[revPBE] SiGeO₄ (010) surface [Cmmm], film 15.5 angstroms in thickness (remark: doubtful: it includes the strain energy of another functional's geometry): specific surface energy = 0.71 J m⁻²
[PBE] gallium aluminum antimonide GaAl₂Sb₃ [P3m1], neutral vacancy on the antimony sublattice (V_Sb) (next to 3 Al and 1 Ga), simulation box of 24 atoms: mean radial displacement of the defect's first coordination shell (positive outward) = -0.138 Å, largest displacement magnitude among host-lattice atoms = 0.832 Å
[PBE] strontium titanium tantalum oxide Sr₂TiTaO₆ [P4/mmm]: near-Fermi-level density of states (DOS, window half-width ≈ 0.4 eV) = 0.216 states/eV per atom
[Stillinger-Weber (force field)] HgZn₄Se₄Te (100) surface [Imm2], film 8.4 angstroms in thickness: specific surface energy = 0.79 J m⁻²
[PET-OMat-S (machine-learned potential)] Li₂RhGa intermetallic [F4̄3m]: ΔH_f = -0.48 eV atom⁻¹
[PET-OMAD-S (machine-learned potential)] AlInGaPSb₂ [P2₁], neutral antimony-on-phosphorus antisite defect (Sb_P), 24-atom supercell, referenced to the pure elements: formation energy E_f = 0.50 eV
[PBE] Zr₂In₃Al₃ intermetallic [P4̄m2], neutral aluminum-on-indium antisite defect (Al_In) (next to 4 Al, 4 In and 4 Zr), 32-atom supercell, referenced to the pure elements: formation energy E_f = -0.38 eV
[r2SCAN] hafnium cobalt nickel silicide HfCoNiSi₂ [I4̄m2], (100) slab, film 5.6 angstroms in thickness: near-Fermi-level density of states (DOS, window half-width ≈ 0.2 eV) = 0.622 states/eV per atom, spin polarization around the Fermi energy = 23.62 %, maximum spin magnetic moment on a single atom = 1.264 μB
[LDA] FeB-type TiSi [Pnma], Ta substituting for Ti, 6.25% Ta (remark: doubtful: the average over energy may be far from the value at the Fermi level itself, and can even change the other way): near-Fermi-level density of states (DOS, window half-width ≈ 0.4 eV) = 0.425 states/eV per atom
[LDA] Al₄PAsSb₂ (010) surface [Cm], film 4.1 angstroms in thickness: calculated E_g = 1.84 eV
[PBEsol] cobalt platinum silicide CoPtSi₂ [P2₁]: average volume per atom = 12.4 Å³/atom
[LDA] In₂Ga₂PAs₃ (112̄0) surface [R3m], film 4.1 angstroms in thickness: average nearest-neighbour interatomic distance = 2.398 Å, film thickness measured between the outermost atomic centers = 2.818 Å, shortest interatomic distance d_min = 2.270 Å